compound & symmetry & method & remark & S (undoped, 600 K) [uV/K] & S (undoped, 900 K) [uV/K] \\
\hline
MgZn2P2 & P-3m1 & r²SCAN with spin–orbit coupling & The undoped crystal's own electrons and holes change the coefficient by 10 μV/K or more up to 10¹⁸ per cm³ at 900 K, and the second set's often at heavier doping and lower temperature too. Those values hang on the gap, and on giving electrons and holes the same relaxation time. r2SCAN usually makes a gap too narrow. HSE06 gives these bands a gap of 1.22 eV & -468 & -318 \\